Calculated properties

When YScAlInN4 (space group Pmm2) is calculated with PBEsol, the formation energy is -1.11 eV per atom.